Calculated properties

[PBEsol ΔSCF on r2SCAN+rVV10 geometries] amorphous SiO₂ bearing 4.1 silicon-bound CH₃ groups per square nanometer, C atom (in a molecule with no bond to the surface; bonded to 2 H and 2 C) of intact adsorbed Si(nPr)(OMe)3, coverage 0.69 per nm² (remark: its lab check passed, but had no case like this; one small patch, and a learned potential made the glass): carbon 1s ionisation energy referred to the adsorbate-free surface's vacuum level after calibration against a single measured line = 289.61 eV